Simulation summary

[r²SCAN+SOC] orthorhombic intermetallic TaIr5 (Cmmm): DOS within ~0.2 eV of E_F = 0.552 states/eV per atom
[LDA] Sn2HgS3 (I4/mmm): DOS within ~0.2 eV of E_F = 0.296 states/eV per atom
[LDA] ZrTiAs2Te2 (Imm2): DOS within ~0.2 eV of E_F = 0.123 states/eV per atom
[PBEsol] hexagonal ordered ScTe0.5Se0.5(11-20) surface (P-6m2), 5.8 Å film: DOS within ~0.2 eV of E_F = 0.792 states/eV per atom
[LDA] orthorhombic cobalt nickel telluride CoNi2Te2(110) surface (Ibam), 10.3 Å film: DOS within ~0.2 eV of E_F = 0.812 states/eV per atom
[r²SCAN] rhombohedral intermetallic RhPt3(11-20) surface (R-3m), 4.1 Å film: DOS within ~0.2 eV of E_F = 2.372 states/eV per atom
[r²SCAN] tetragonal ordered Ta0.5Nb0.5Se4(100) surface (P422), 11.8 Å film: DOS within ~0.2 eV of E_F = 0.399 states/eV per atom
[vdW-DF-C09] Cu2GeSeTe2 (Imm2), (100) surface, 6.4 Å film (remark: doubtful): DOS within ~0.2 eV of E_F = 0.280 states/eV per atom
[r²SCAN] orthorhombic intermetallic V3Ru5(100) surface (Pbam), 13.0 Å film: DOS within ~0.2 eV of E_F = 0.627 states/eV per atom
[HISS] orthorhombic intermetallic Ag2In(010) surface (Pnma), 6.3 Å film (remark: doubtful): DOS within ~0.2 eV of E_F = 0.275 states/eV per atom
[r²SCAN] intermetallic PtZn3, slab model of the (100) surface, about 8 Å thick, with Co for the outermost Pt (remark: doubtful): DOS within ~0.2 eV of E_F = 0.297 states/eV per atom, electron spin polarization in an energy window around E_F = -3.84 %, largest local magnetic moment (spin contribution) = 1.629 Bohr magnetons
[BLYP] rhombohedral intermetallic Sr2RhZn(11-20) surface (R3m), 6.5 Å film (remark: doubtful): DOS within ~0.2 eV of E_F = 0.648 states/eV per atom
[PBEsol] tetragonal intermetallic TbTi2Ga4(101) surface (I4/mmm), 12.6 Å film: DOS within ~0.2 eV of E_F = 1.738 states/eV per atom, electron spin polarization in an energy window around E_F = -53.81 %, largest local magnetic moment (spin contribution) = 5.947 Bohr magnetons
[r²SCAN] intermetallic Ba2Ag, slab model of the (100) surface, about 12 Å thick, with Cd for the outermost Ag: DOS within ~0.2 eV of E_F = 1.094 states/eV per atom
[PBEsol] tetragonal intermetallic Au4Al3 (I4/mmm): DOS within ~0.2 eV of E_F = 0.131 states/eV per atom
[MVS] LaZnGa3, (100) film, about 9 Å thick, with Tl for the outermost Ga (remark: doubtful): DOS within ~0.2 eV of E_F = 0.292 states/eV per atom
[HSE06] Hf2Co3Al (P63/mmc), (10-10) surface, 4.3 Å film (remark: doubtful: the cells may be in different spin or electronic states, so their differences needn't come from the stated change): DOS within ~0.2 eV of E_F = 0.517 states/eV per atom
[PBEsol] tetragonal scandium titanium arsenide Sc2TiAs3 (I4/mmm): DOS within ~0.2 eV of E_F = 0.414 states/eV per atom, G_H = 62.36 GPa, isotropic Young's modulus in the Voigt–Reuss–Hill (VRH) scheme = 155.7 GPa, single-crystal elastic constant C11 = 179.3 GPa, single-crystal elastic constant C12 = 95.44 GPa, single-crystal elastic constant C13 = 32.37 GPa
[PBEsol] tetragonal intermetallic Ag3Cu4(100) surface (I4/mmm), 4.2 Å film: DOS within ~0.2 eV of E_F = 0.275 states/eV per atom
[PBEsol] BaCaZn, (110) film, about 11 Å thick, with Eu for the outermost Ba (remark: doubtful): DOS within ~0.2 eV of E_F = 1.103 states/eV per atom
[vdW-DF2] intermetallic Hf5RuRh4, slab model of the (110) surface, about 9 Å thick, with Co for the outermost Rh: DOS within ~0.2 eV of E_F = 0.661 states/eV per atom
[PBEsol] tetragonal lanthanum palladium zinc germanide LaPdZnGe2(100) surface (I-4m2), 6.3 Å film (remark: doubtful: the cell's symmetry or starting geometry may have kept it from a lower structure): DOS within ~0.2 eV of E_F = 0.614 states/eV per atom
[PBEsol] trigonal intermetallic Ni2AuCuSn4(10-10) surface (P-3m1), 10.5 Å film: DOS within ~0.2 eV of E_F = 0.549 states/eV per atom
[LDA] orthorhombic InTa2Se2S2(100) surface (Imm2), 5.1 Å film: DOS within ~0.2 eV of E_F = 0.425 states/eV per atom
[r²SCAN+rVV10] SrNi4P2 (P42/mnm), (001) surface, 3.5 Å film (remark: doubtful): DOS within ~0.2 eV of E_F = 0.787 states/eV per atom
[r²SCAN+rVV10] HfCoGe2 (P4/nmm), (101) surface, 10.4 Å film: DOS within ~0.2 eV of E_F = 0.579 states/eV per atom
[HISS] trigonal intermetallic Ba6Pd2Zn(11-20) surface (P-31m), 7.9 Å film: DOS within ~0.2 eV of E_F = 0.727 states/eV per atom
[r²SCAN] tetragonal intermetallic Fe3Co2Ni3(110) surface (P4mm), 5.2 Å film: DOS within ~0.2 eV of E_F = 0.839 states/eV per atom, electron spin polarization in an energy window around E_F = -62.65 %, largest local magnetic moment (spin contribution) = 3.285 Bohr magnetons
[PBEsol] Pt3Ag7, (110) film, about 9 Å thick ({111} on the underlying cubic axes), with Cu for the outermost Ag (remark: doubtful): DOS within ~0.2 eV of E_F = 0.557 states/eV per atom
[PBEsol] orthorhombic tantalum niobium tungsten silicide TaNb2W2Si10(001) surface (Fmmm), 11.4 Å film: DOS within ~0.2 eV of E_F = 0.529 states/eV per atom
[PBEsol] Sc6Ru5Co (Immm), (001) surface, 20.0 Å film: DOS within ~0.2 eV of E_F = 0.885 states/eV per atom
[mBEEF] monoclinic palladium selenide Pd5Se2(001) surface (C2/c), 13.6 Å film: DOS within ~0.2 eV of E_F = 0.523 states/eV per atom